Calculated properties

DFT-PBEsol run on Ca2Pt5AuAl4 (space group Cmmm), uniaxial [001] strain of +1.5%, laterally clamped (remark: without LO-TO splitting) finished: maximum zone-center phonon frequency (no LO-TO splitting) = 403 cm⁻¹
DFT-HSE06 run on YTa2Ni2 (space group I4/mmm) (remark: without LO-TO splitting) finished: maximum zone-center phonon frequency (no LO-TO splitting) = 246 cm⁻¹
DFT-PBEsol run on MgAu2O4 (space group I41/a) (remark: without LO-TO splitting) finished: maximum zone-center phonon frequency (no LO-TO splitting) = 623 cm⁻¹
PET-OMAD-S (machine-learned potential) run on Ba2CaAl2As4 (space group C2/m) (remark: without LO-TO splitting) finished: maximum zone-center phonon frequency (no LO-TO splitting) = 362 cm⁻¹